Calculated properties

Formula & System & Method & Remark & Magnitude of the vacuum-level step across the film [eV] \\
\hline
cubic ZnO (110) slab model (rock salt, Fm-3m, 10 cation layers, no substrate) & 2×2 slab model with a 51 Å² cross section, 3 HF added to each of its two faces & PBEsol on r2SCAN+rVV10 geometries & not checked against measurements; sensitive to the arrangement of H & 0.00 \\